Crystal	Space group	System	Method	Remark	Result
CaS2C2O6F6	R-3	sheet, 2 layers	HSE06+D3	-	calculated smallest direct gap 8.585 eV
SrCuSb	P63/mmc	-	HSE06	-	calculated smallest direct gap 0.966 eV
Na2PtS2	Immm	(010) surface, 13.2 Å film	mTASK	-	calculated smallest direct gap 1.738 eV
rhombohedral AuH2Li	R-3m, rhombohedral	(10-10) facet, d_slab = 9.1 Å	sX-LDA	-	calculated smallest direct gap 1.218 eV
trigonal GaHRbSb	P3m1, trigonal	(11-20) facet, d_slab = 4.4 Å	N12	-	calculated smallest direct gap 1.436 eV
tetragonal ordered In0.2Al0.8Sb	I-4m2, tetragonal	(100) facet, d_slab = 8.8 Å	WC	-	calculated smallest direct gap 1.102 eV
α-lead dioxide	-	(010) facet, d_slab = 14.8 Å	HSE06	-	calculated smallest direct gap 1.122 eV
orthorhombic Cd4HgSSe4	Imm2, orthorhombic	-	HISS	-	calculated smallest direct gap 1.559 eV; hole mass (harmonic mean over directions) 0.323 m_e
monoclinic scandium aluminate (ScAlO3)	P2_1/m, monoclinic	(010) facet, d_slab = 11.3 Å	HSE06	-	calculated smallest direct gap 5.108 eV
monoclinic Br2CsFSn	P2_1/m, monoclinic	(010) facet, d_slab = 8.7 Å	HISS+SOC	doubtful: the cells may differ in a second way, such as a distortion that only some of them made, so their differences needn't come from the stated change	calculated smallest direct gap 4.278 eV
monoclinic AlAs2Ga3N2	Cm, monoclinic	(010) facet, d_slab = 8.9 Å	LDA	-	calculated smallest direct gap 0.368 eV
tetragonal Cd2Hg2Se5Zn	I-4m2, tetragonal	-	HSE06	-	calculated smallest direct gap 0.746 eV
YInGaN3	-	(100) film, about 11 Å thick (on the ordered crystal's own axes)	mBEEF	-	calculated smallest direct gap 1.872 eV
monoclinic S2SnSr	P2_1/m, monoclinic	(010) facet, d_slab = 10.4 Å	EV93	-	calculated smallest direct gap 0.898 eV
tetragonal BaGeLi2O4	I-42m, tetragonal	(100) facet, d_slab = 5.4 Å	HSE06	-	calculated smallest direct gap 4.274 eV
tetragonal AgBiF4	P4/mmm, tetragonal	(101) facet, d_slab = 6.5 Å	r²SCAN	-	calculated smallest direct gap 2.851 eV
orthorhombic AsGaInN	Pmc2_1, orthorhombic	(110) facet, d_slab = 16.4 Å	HSE06	-	calculated smallest direct gap 0.999 eV
rhombohedral F6RaSn	R-3, rhombohedral	-	r²SCAN	-	calculated smallest direct gap 6.103 eV
rock-salt strontium polonide	-	-	HISS+SOC	-	calculated smallest direct gap 1.851 eV
RbLiBr2	Immm	-	r²SCAN+rVV10	-	calculated smallest direct gap 4.798 eV
monoclinic BaClN3	P2_1/m, monoclinic	(010) facet, d_slab = 4.4 Å	PBEsol	-	calculated smallest direct gap 4.302 eV
hexagonal CFFrO3Pb	P-6m2, hexagonal	(11-20) facet, d_slab = 13.5 Å	N12-SX	doubtful: the cells may differ in a second way, such as a distortion that only some of them made, so their differences needn't come from the stated change	calculated smallest direct gap 4.869 eV
ordered Mg0.5Hg0.5S	-	(010) film, ≈9-Å-thick layer with the outermost Hg substituted by Cd, indices in the ordered crystal's lattice basis	LDA	-	calculated smallest direct gap 1.534 eV
InP	-	(100) film, about 14 Å thick, with As for the outermost P	HISS	-	calculated smallest direct gap 1.878 eV